First-principles data

crystal & symmetry & system & functional & result & experiment \\
\hline
BaZnAsF & P4/nmm & - & DFT-r2SCAN & volume per atom 21.4 Å³ per atom & - \\
LaHo$_{2}$SbO$_{3}$ & C2/m & temperature: 300 & Boltzmann equation in PET-OMat, on a structure that the potential relaxed and DFT didn't & average lattice thermal conductivity at 300 K from the Boltzmann transport equation with a machine-learned potential 2.85 W/(m K); highest principal lattice thermal conductivity at 300 K from the Peierls–Boltzmann equation with a machine-learned force field 4.11 W/(m K); lattice contribution to the thermal conductivity at 300 K, minimized over direction (Boltzmann equation, ML interatomic potential) 1.75 W/(m K); κ$_{L}$,max/κ$_{L}$,min at 300 K (MLIP, BTE) 2.35; isotopically pure mean κ$_{L}$ at 300 K (MLIP, BTE) 2.85 W/(m K); average phonon linewidth-to-frequency ratio at 300 K from the Boltzmann transport equation with a machine-learned interatomic potential 2.5 % & - \\
BaMg2As2 & I4/mmm & - & DFT-r2SCAN & net magnetic moment μ 0.00 μ_B/atom & - \\
LaNiIrAl$_{5}$ & Imm2 & - & DFT-r2SCAN & net magnetic moment μ 0.00 μ_B/atom & - \\
Sc3Al2C2O2N & R-3m & - & DFT-r2SCAN & static k value 26.2 & - \\
OsTeS & P2$_{1}$3 & - & DFT-r2SCAN & calculated E$_{gap}$ 0.33 eV & - \\
rutile niobium dioxide & P4$_{2}$/mnm & - & r2SCAN, for the best-conducting or the mean polarisation & lowest plasmon energy for the most conductive or the average polarisation 2.96 eV & - \\
RbScTe2 & R-3m & - & r2SCAN+rVV10 & formation energy per atom -1.47 eV atom⁻¹ & - \\
TaO2(ClO2) & Cc & - & r2SCAN+rVV10 & volume per atom 14.4 Å³ per atom & - \\
CaPt$_{2}$Al$_{2}$ & P4/nmm & - & r2SCAN+rVV10 & formation energy per atom -1.07 eV atom⁻¹ & - \\
Li$_{2}$PdCu$_{2}$ & R$\bar{3}$m & - & DFT-PBEsol & formation energy per atom -0.12 eV atom⁻¹ & - \\
SrAlSi & P6$_{3}$/mmc & - & DFT-r2SCAN & width of the hyperbolic energy window 0.11 eV; C* 10; CIE L* 66; CIELAB a* -5; CIELAB b* -9; lowest plasma energy E$_{p}$ over electric-field directions 3.07 eV & - \\
CaCu$_{2}$Ge$_{2}$ & I4/mmm & - & DFT-r2SCAN & width of the hyperbolic energy window 0.00 eV; CIE L* 67; CIELAB b* -5; lowest plasma energy E$_{p}$ over electric-field directions 5.47 eV; plasmonic quality factor −ε$_{1}$/ε$_{2}$ at 633 nm 0.00; reflectivity R(λ = 633 nm) 36 % & - \\
NH4BF4 & P-4 & - & r2SCAN+rVV10 & formation energy per atom -1.88 eV atom⁻¹ & - \\
SrPdGe$_{3}$ & I4mm & - & isotropic Eliashberg theory in r2SCAN & superconducting transition temperature from isotropic Eliashberg theory 1.2 K & superconducting temperature = 1.5 K (BaNiSn3 type, polycrystal, resistivity) \\
GeBrCl & Pmm2 & - & optB86b-vdW & volume per atom 27.5 Å³ per atom & - \\
Hg$_{2}$SnBr$_{6}$ & C2/m & - & r2SCAN+rVV10 & volume per atom 32.0 Å³ per atom & - \\
CsSbO$_{2}$ & C2/c & - & DFT-HSE06 & calculated lowest direct bandgap 3.47 eV & - \\
Na2HgPb & F-43m & - & DFT (LDA) & net magnetic moment μ 0.00 μ_B/atom & - \\
InGa3Se6 & P31 & - & DFT-r2SCAN & formation energy per atom -0.69 eV atom⁻¹ & - \\
YIrGe & Pnma & - & DFT-r2SCAN & theoretical density 10.49 g/cm³; E$_{hull}$ (compound itself excluded from the hull) -34 meV/atom; cohesive energy 6.06 eV atom⁻¹; density of states at the Fermi level 0.32 per eV per atom & - \\
Zr$_{6}$RuBi$_{2}$ & P$\bar{6}$2m & - & DFT-PBEsol & e-ph-limited resistivity at 300 K, minimised over current direction 63.12 micro-ohm cm; resistivity anisotropy ρ$_{max}$/ρ$_{min}$ 3.65; phonon-limited electrical resistivity at 77 K from the Ziman formula 24.03 micro-ohm cm; temperature coefficient of resistivity (TCR) due to electron-phonon scattering at 300 K 0.35 % per K; Drude transport lifetime τ$_{tr}$ at T = 300 K 4.5 fs; PBEsol plasma energy 2.98 eV & - \\
Pb2CoTaO6 & C2/m & - & r2SCAN+U & site magnetic moment (max.) 3.00 Bohr magnetons; saturation magnetization 0.00 T; ferromagnetic stabilization energy relative to the lowest competing magnetic order -28 meV per magnetic atom & - \\
NbPdSi & Pnma & - & DFT-r2SCAN & flat-surface solar absorptance 46 %; plasmonic quality factor −ε$_{1}$/ε$_{2}$ at 633 nm 0.00; reflectivity R(λ = 633 nm) 52 %; visible light transmittance of a film 10 nm thick 20 %; reflectivity difference ΔR between polarisations at λ = 633 nm 6 points; second-largest principal plasma energy ħω_p as a fraction of the largest 0.97 & - \\